First-principles data

formula	symmetry	system	method	result
hexagonal CdHf4C3	P63/mmc	-	PET-OMAD-S (machine-learned potential)	bulk modulus K 143 GPa
orthorhombic CdCu2GeS2Te2	Fmm2	+0.75% uniaxial strain along [001]	DFT-r2SCAN	volume per atom 24.0 Å³ per atom